Simulation summary

Crystal & Symmetry & Functional & Bulk modulus [GPa] \\
\hline
B10 Er3 Nb2 & P6/mmm & PBE & 214 \\
MgZn2-type TmOs$_2$ & - & PBE & 220 \\